Calculated properties

Crystal, Functional, d(Ga–Cl) of the new bond in the first product [Å], Mayer bond order (MBO) of the newly formed Ga–Cl bond in the first product, Hirshfeld charge of Ga in the first product [e], new Si–C bond length in the second product [Å], MBO of the newly formed Si–C bond in product 2, Hirshfeld charge on Si in the second product [e]
Ga(CH₃)₃ + SiCl(CH₃)₃ → Ga(CH₃)₂Cl + Si(CH₃)₄ (gas-phase ligand exchange), ωB97X-D3(BJ), 2.17, 1.04, 0.53, 1.88, 1.12, 0.39